Formula  Symmetry  System  Functional  Result
Cd3HgS3Te  Pmm2  Cl substituting for S (site 2 of 3), 16.7% Cl  r2SCAN  a-axis lattice constant 4.375 Å; b 4.362 Å; unit cell dimension c 12.15 Å; ⟨d⟩ from the doped site to its 4 NNs 2.863 Å; relative change in volume per atom 4.461 %
ZnAlPS  -  (112̄0)-oriented film, thickness ≈ 13 Å, indices referred to the ordered cell  sX-LDA  calculated direct gap Eg,dir 2.380 eV